Computed values

Within HSE, a neutral As-site vacancy (next to 4 Al) in InAl3As4 in No. 24 (32-atom simulation cell, with respect to the elemental phases) (remark: doubtful: it includes the strain energy of another functional's geometry) is found to have an E_f of 4.52 eV. Within rev-vdW-DF2, Sn incorporated on the Nb sublattice (site 2 of 2) in niobium diselenide (NbSe2) in No. 194 (substituted fraction x = 1/12) is found to have a DOS near EF (about ±0.4 eV) of 0.597 states/eV per atom. Cd substituting for Li in Li2MnBr4 in Cmmm (1 in 8) was studied in LDA, where its calculated widest DOS gap near the Fermi level EF equals 1.157 eV. Within GGA-PBEsol, the MgZrRh (100) surface in No. 129 (13.0 Å thick film) is found to have a workfunction of 3.95 eV. Within GGA-PBEsol, Ti incorporated on the La sublattice in anti-ThCr2Si2-type La2BiO2 (substituted fraction x = 1/10) is found to have a DOS near EF (about ±0.4 eV) of 0.249 states/eV per atom. Within GGA-PBEsol, the RbGdO2 (11-20) surface in No. 166 (5.3 Å thick film) is found to have a maximum local spin moment of 6.847 μB. Ge2SnClF7 in No. 8 was studied in HSEsol, where its calculated bandgap equals 4.39 eV. Within r²SCAN, La incorporated on the Y sublattice (next to 6 Zn) in YZnSn in No. 194 (substituted fraction x = 1/12) is found to have a lattice parameter along the a axis of 4.465 angstrom, a unit-cell parameter c of 16.28 angstrom, an average distance from the impurity site to the 6 nearest atoms of 3.029 angstrom and a ΔV_atom/V_atom of 1.148 %. Within HISS+SOC, neutral antisite Se on the Mo sublattice (site 3 of 4) in a sheet of TiMo4S8Se2 (supercell of 30 atoms) (remark: doubtful: this k-mesh is coarse for a metal) is found to have a workfunction of 6.00 eV. Within vdW-DF3-opt1, La2ZnIn in No. 123 is found to have a DOS near EF (about ±0.4 eV) of 0.911 states/eV per atom. Within TM, a neutral Ge-on-Li antisite in LiZrCoGe in F-43m (32-atom cell) is found to have a cell spin magnetic moment of 1 μB and a maximum local spin moment of 0.158 μB. the K2HOBr (100) surface in No. 11 (6.3 Å thick film) was studied in LDA (remark: doubtful: it includes the strain energy of another functional's geometry), where its surface energy γ equals 0.27 J/m². Within r²SCAN, C incorporated on the O sublattice in Sc5O2 in No. 15 (with 12.5% carbon) is found to have a DOS near EF (about ±0.4 eV) of 1.000 states/eV per atom. Zr5Pb3P in No. 193 was studied in LDA, where its DOS near EF (about ±0.4 eV) equals 0.563 states/eV per atom. Ba2Pd6GaAs in R-3m was studied in PET-MAD-S 1.6 (machine-learned potential) (remark: without LO-TO splitting), where its ω_max(Γ) equals 279 cm^-1. Within LDA, the (010) surface of Pd3Au4Cu in C2/m (6.0 Å film) (remark: doubtful) is found to have a DOS near EF (about ±0.2 eV) of 0.779 states/eV per atom.